{"compound": "orthorhombic KClO4", "space_group": "Pnma, No. 62", "method": "r2SCAN+rVV10", "ρ [g cm⁻³]": 2.68, "energy relative to competing phases [meV atom⁻¹]": 6, "atomization energy per atom [eV per atom]": 3.07, "experimental value": "density 2.524 g/cm³ (284 K)"}
{"compound": "monoclinic Tl2Pt3SeS3", "space_group": "Cm, No. 8", "method": "r2SCAN+rVV10", "modulus of elasticity in shear [GPa]": 16, "tensile modulus [GPa]": 44}